Computed values

Compound & Space group & Case & Method & Remark & Result \\
\hline
free-standing (110) slab of polar orthorhombic (Pca21) ZrO$_2$ with 12 cation layers & - & uncapped clean surfaces, c-axis polar & r2SCAN+rVV10 & not checked against measurements & mean cation Bader charge Q$_B$ in cation layer 1 from the surface, averaged over the upper and lower faces 2.59 e; mean cation Bader charge Q$_B$ in cation layer 2 from the surface, averaged over the upper and lower faces 2.67 e; mean cation Bader charge Q$_B$ in cation layer 3 from the surface, averaged over the upper and lower faces 2.68 e; mean cation Bader charge Q$_B$ in cation layer 4 from the surface, averaged over the upper and lower faces 2.68 e; mean cation Bader charge Q$_B$ in cation layer 5 from the surface, averaged over the upper and lower faces 2.68 e; mean cation Bader charge Q$_B$ in cation layer 6 from the surface, averaged over the upper and lower faces 2.68 e \\
gaseous CrOF3 & - & name: trifluorooxochromium & ωB97X-D3(BJ) & - & largest ∠F–Cr–O 116 ° \\
polar Pca2₁ HfO$_2$ with cation-site fractions of 6.25% In and 6.25% Nb & - & relaxed lattice parameters and positions (zero stress), one Hf$_{28}$In$_2$Nb$_2$O$_{64}$ SQS, no configurational averaging & r2SCAN+rVV10 & not checked against measurements & a-axis lattice constant 5.234 angstrom; b-axis length 5.013 angstrom; lattice parameter c 5.046 angstrom \\
freestanding HfO$_2$ membrane with (001) faces and 8 cation layers, derived from the monoclinic P21/c polymorph & - & surface loading of 2 H$_2$O for every 26 Å² of each face & HSE06 on r2SCAN+rVV10 geometries & the same calculation in r2SCAN+rVV10 missed its lab check & γ$_{surf}$ (mean of both faces, relative to the crystal and free H2O at 0 K) 0.03 J/m2; mean H$_2$O uptake energy per molecule, relative to the adsorbate-free film (negative if downhill) -1.306 eV \\
TiN(111) with a mixed O/OH termination (O:OH = 2:1) filling all sites of the next N layer & - & surface O atom (bonded to 3 Ti; accepting an H bond from N; 0.1 Å below the adsorbate-free surface's top heavy atom) beside reacted HNMe2 (turned into C2H8N (with H from the slab, with no bond to the surface)), adsorbate coverage of 1.08 per nm² & r2SCAN ΔSCF on r2SCAN+rVV10 geometries & its lab check passed, but had no case like this; an idealized termination; other products may be lower; the hole is probably overscreened in this small cell & binding energy E$_b$ of the oxygen 1s level with respect to the Fermi energy after calibration to one experimental line 530.38 eV \\
Mo & Im-3m & free-standing 1.71 nm diameter [110] nanowire, 65 atoms per repeat, 300 K, current along the wire, by projection on atomic spheres & r2SCAN & the k-mesh may miscount a channel & ballistic conductance projected onto the under-coordinated atoms, normalised to the total 65.0 % \\
orthorhombic NiSi & Pnma & O atoms randomly occupying interstitial sites, 12.0 defects per 100 lattice sites & PBEsol & a cell changed shape, which a film might not allow; not fully relaxed & atomic RMSD from ideal lattice sites 0.32 angstrom; largest principal strain against the perfect crystal at equal volume (in any cell, uncertain by up to 2 points) 11.3 %; average number of silicon atoms coordinating an interstitial 1.9; average number of nickel atoms coordinating an interstitial 2.2 \\
InGaZnO$_4$ (amorphous, quench rate = 270 K/ps) & - & In atom (neighbours O at 2.10, 2.16, 2.22, 2.23, 2.24 and 2.27 Å; nearest metal Zn at 3.09 Å; 5.0 Å from the defect) at an O vacancy (charge +1; the missing O was bonded to 2 In, 1 Ga and 1 Zn; nearest metals Ga at 1.9 Å, Zn at 2.0 Å, In at 2.2 Å, In at 2.3 Å and In at 3.7 Å) & HSE06 on r2SCAN geometries & not checked against measurements; a learned potential made the glass; it may ionize in a larger cell; this method's Ga and In couplings were 30 to 70% too small in two measured radicals; the isotropic part lacks core polarization; this form is never the stable one in HSE06 & isotropic hyperfine constant A$_{iso}$ of ¹¹⁵In 246 MHz; ¹¹⁵In hyperfine coupling tensor principal component (smallest in magnitude) 242 MHz; principal ¹¹⁵In hyperfine coupling constant of intermediate magnitude 243 MHz; principal value of A(¹¹⁵In) with the largest magnitude 254 MHz \\
gaseous CF3CH=CHCF3 & - & name: (E)-1,1,1,4,4,4-hexafluoro-2-butene & binary-encounter-Bethe (BEB) theory on Hartree-Fock orbitals with an ωB97M-V threshold & not checked against measurements & energy of the electron-impact ionisation cross-section maximum 116 eV \\
protonolysis reaction IrF$_6$(g) + N$_2$H$_4$(g) → Ir(NH$_2$NH)F$_5$(g) + HF(g) & - & - & PBE0-D3(BJ)//ωB97X-D3(BJ) & the same calculation in ωB97M-V missed its lab check on transition metals' reaction enthalpies; spin-contaminated; strong spin-orbit coupling is left out & Δ$_r$H(298 K) -225.5 kJ/mol \\
the gas-phase reaction Zr(MeCp)2Me(OMe) → Zr(MeCp)2HMe + HCHO & - & - & PBE0-D3(BJ) & - & magnitude of the imaginary vibrational frequency at the first-order saddle point 66 cm-1; breaking C-H bond length in the transition state 2.117 angstrom; breaking Zr-O bond length in the transition state 3.459 angstrom; d(Zr-H) of the forming bond in the transition state 1.875 angstrom \\
IrCl(CO)$_3$(a) + SiCl$_3$(a) → Ir(CO)$_3$(a) + SiCl$_4$(a) step at the silicon-terminated (011) plane of IrSi (indexed with b < a < c) & - & - & r2SCAN+rVV10//rev-vdW-DF2 & this method puts whole depositions too far uphill & reaction energy for separately adsorbed reactants and products 0.87 eV \\